- orthorhombic Y<sub>2</sub>ZnGa<sub>2</sub>O<sub>7</sub> [Pnnm]: DFT (r2SCAN) shear modulus μ 70 GPa, Young's modulus E 184 GPa
- B2 RuAl [Pm-3m], (2 1 0) surface plane, slab: large: DFT (r2SCAN) E<sub>ad</sub> of F using r²SCAN -1.66 eV
- orthorhombic Mo<sub>3</sub>OsPt<sub>2</sub> [Pmma]: DFT (r2SCAN) net magnetization 0.00 μB per atom
- KRh8Sb5 [P4/mmm]: DFT (r2SCAN) V/N 20.2 A^3/atom